Simulation summary

| compound | symmetry | functional | result | experiment |
|---|---|---|---|---|
| Cr2Na2SiSe6 | C2/m | r2SCAN shifted to the HSE06 gap | long-wavelength index of refraction 2.75; ε_inf 7.58; real part of the complex refractive index at 589 nm 3.29; long-wavelength refractive-index anisotropy 0.397; birefringence at 589 nm 0.817; direct absorption edge (α = 1 μm⁻¹) 2.22 eV | - |
| WTe2 | R3m | r2SCAN shifted to the HSE06 gap+SOC | refractive index perpendicular to the c axis at 589 nm 4.57; refractive index at 589 nm for light polarized along c 3.79 | - |
| KGe3As3 | Pnma | r2SCAN+SOC | r²SCAN bandgap including SOC 0.92 eV | - |
| Hf4Bi3S | Pmmn | r2SCAN+rVV10 | Hf 5d partial density of states at the Fermi level per eV per Hf atom 0.44; Bi 6s partial density of states at the Fermi level per eV per Bi atom 0.025; Bi 6p partial density of states at the Fermi level per eV per Bi atom 0.34; S 3p partial density of states at the Fermi level per eV per S atom 0.10 | - |
| Fe2TaSc | Fm-3m | r2SCAN meta-GGA | fractional change in magnetic moment per fractional change in volume 10.1; inverse volume compressibility 121 GPa | - |
| ScCu3Ba4O9 | Pm-3n | r2SCAN meta-GGA | Im ε_inter at ħω = 3 eV 1.1; Im ε_inter at ħω = 5 eV 1.9 | - |
| Ni4Nb3As4 | Pm | r2SCAN meta-GGA | worst-axis resistivity scaling figure of merit ρ0 × λ 29.0 ×10⁻¹⁶ Ω m² | - |
| TbSmGeCl2 | P3m1 | r2SCAN+rVV10 | cell volume per atom 26.8 Å³/atom | - |
| Pa3TeBr7 | P3m1 | r2SCAN+rVV10 shifted to the HSE06 gap | refractive index perpendicular to the c axis at 589 nm 1.61; refractive index at 589 nm for light polarized along c 2.05 | - |
| RhNiMo | Imm2 | r2SCAN meta-GGA | worst-axis resistivity scaling figure of merit ρ0 × λ 15.7 ×10⁻¹⁶ Ω m² | - |
| InRu2La2 | Immm | r2SCAN meta-GGA | bare plasma frequency ωpl 3.61 eV; √⟨v_F²⟩ 3.80 ×10⁵ m/s; λ × ρ0 16.1 ×10⁻¹⁶ Ω m²; ħω_p,min 3.07 eV; ħω_p (max) 4.15 eV; resistivity–mean free path product along the best axis 13.5 ×10⁻¹⁶ Ω m² | - |
| Bi2PaRb | R-3m | r2SCAN+rVV10 | number of electrons in occupied 4p states per Rb atom 6.0; barycentre of the filled part of the Rb 4p band referenced to the valence band edge Ev -11.52 eV; number of electrons in occupied 6d states per Pa atom 2.8; number of electrons in occupied 5f states per Pa atom 1.6; barycentre of the filled part of the Pa 5f band referenced to the valence band edge Ev -0.40 eV; number of electrons in occupied 6s states per Bi atom 1.6 | - |
| FeLu2B6 | Pbam | r2SCAN meta-GGA | absorption cross section per unit volume of a small sphere in water from 400 to 700 nm 12 μm²/μm³; absorption cross section per unit volume of a small sphere in water from 700 to 1350 nm 3.6 μm²/μm³ | - |
| K2Li2SiO4 | P-1 | HSE06 hybrid DFT | calculated lowest direct bandgap 6.03 eV; calculated band gap with SOC 5.90 eV | - |
| FeS | Cmme | r2SCAN+rVV10 | formation energy relative to the convex hull 0.0 meV per atom; cohesion energy 4.53 eV/atom; calculated density 3.98 g/cc | FeS (NiAs type, P63/mmc): cohesive energy = 4.14 eV per atom; FeS (phase not stated): density = 4.9 g/cm³ |
| NbTaTi2 | P4/mmm | r2SCAN meta-GGA | unscreened Drude plasma energy 5.29 eV; minimum principal-axis bare plasma energy ħω_p,min 5.22 eV; lowest plasmon excitation energy 10.56 eV; localised surface plasmon Q factor (−ε1/ε2) for 633 nm light 0.26; solar absorptance of an opaque sample 37 %; VLT (10 nm film) 34 % | - |
| C10H14CuO4 | P21/c | r2SCAN+rVV10 | net magnetization 0.03 μB per atom | - |
| ThCr2NaO8 | I-4m2 | r2SCAN+U | spacing between the uppermost valence band and the next one of like spin 2.04 eV | - |
| InPd4Ca2Si3 | P-4m2 | r2SCAN meta-GGA | nearest-neighbour bond length d(Pd–Si) 2.36 Å; nearest-neighbour bond length d(Pd–In) 2.64 Å; nearest-neighbour bond length d(Ca–Pd) 3.18 Å | - |
| ZrTe2 | P6_3mc | r2SCAN+rVV10 | lightness in the CIE L*a*b* color space 63; CIELAB a* 16; CIELAB yellow-blue coordinate b* 12; metric chroma C*ab 20 | - |
| Lu2Ni2In | P4/mbm | r2SCAN meta-GGA | average Bader volume of Lu 14.9 Å3; average Bader volume of Ni 18.9 Å3; average Bader volume of In 25.3 Å3 | - |
| Mg3HfPt12 | P4/mmm | r2SCAN meta-GGA | g(EF) 0.76 per eV per atom | - |
| RhRu4FeSc2B2 | P4/mbm | r2SCAN meta-GGA | net magnetization 0.00 μB per atom | - |
| CrAc6Ge2S14 | P1 | r2SCAN+rVV10 | cell volume per atom 25.3 Å³/atom | - |